Calculated properties

crystal & symmetry & functional & relative energy vs. the sphalerite-type polymorph [meV per atom] \\
\hline
CdO & Pm-3m & PET-OMAD-S (machine-learned potential) & 309.2 \\